DFT results

At the DFT-HSE06 level, WPt2 in Cmcm (remark: doubtful: it includes the strain energy of another functional's geometry) shows an enthalpy of formation of -0.40 eV atom⁻¹.
At the MACE-MPA-0 (machine-learned potential) level, Ta2W2S7Se in Cm, no. 8 (remark: doubtful: it includes the strain energy of another functional's geometry) shows an enthalpy of formation of -0.90 eV atom⁻¹.
According to DFT-PBEsol, Rb2OsO2F4 in C2/m has an enthalpy of formation of -2.07 eV atom⁻¹.
At the DFT-HSE06 level, Ti2WSi2 in P4/mbm, no. 127 (remark: doubtful: it includes the strain energy of another functional's geometry) shows an enthalpy of formation of -0.74 eV atom⁻¹.
At the PET-OMat-S (machine-learned potential) level, MgLaPd2Zn in I-4m2, no. 119 shows an enthalpy of formation of -0.67 eV atom⁻¹.
At the DFT (LDA) level, Zr2Si in I4/mmm, no. 139 (remark: doubtful: it includes the strain energy of another functional's geometry) shows an enthalpy of formation of -0.77 eV atom⁻¹. As measured, Zr2Si (CuAl2 type, I4/mcm) has a formation enthalpy of -50 kcal/mol (298 K).
According to MACE-MPA-0 (machine-learned potential), CoNi2Ga6 in P-3m1, no. 164 has an enthalpy of formation of -0.27 eV atom⁻¹.
According to DFT-HSE06, stannite Cu2CdGeSe4 (remark: doubtful: it includes the strain energy of another functional's geometry) has an enthalpy of formation of -0.47 eV atom⁻¹.
At the PET-MAD-S 1.6 (machine-learned potential) level, MgZnCd3STe4 in Cc shows an enthalpy of formation of -0.74 eV atom⁻¹.
At the DFT-r2SCAN level, CdTa2O6 in C2/m shows an enthalpy of formation of -2.74 eV atom⁻¹.
According to r2SCAN+SOC, Nb4VGa3 in I4/mcm (remark: doubtful: it includes the strain energy of another functional's geometry) has an enthalpy of formation of -0.40 eV atom⁻¹.
According to DFT (LDA), In2Si2O7 in C2/m, no. 12 (remark: doubtful: it includes the strain energy of another functional's geometry) has an enthalpy of formation of -2.60 eV atom⁻¹.
At the DFT-PBEsol level, Sc3RhAu2 in P4/mmm, no. 123 shows an enthalpy of formation of -0.87 eV atom⁻¹.
At the DFT-r2SCAN level, Pt2Ni12Si7 in P-6 shows an enthalpy of formation of -0.51 eV atom⁻¹.
At the vdW-DF3-opt2 level, Hf4SiC2 in Cmcm, no. 63 shows an enthalpy of formation of -0.88 eV atom⁻¹.
According to rVV10, RbO8 in P-1, no. 2 has an enthalpy of formation of -0.48 eV atom⁻¹.